First-principles data

Compound  Symmetry  Functional  Mean Bader basin volume V_Bader of Ca [Å^3]  Mean Bader basin volume V_Bader of Ga [Å^3]  Mean Bader basin volume V_Bader of N [Å^3]
Ca3GaN3  Cmce  r²SCAN  12.7  9.6  18.1